Calculated properties

Task: estimate the DFT-PBEsol result for TiMo in Pm$\bar{3}$m, #221.
Answer: V/N 15.3 A^3/atom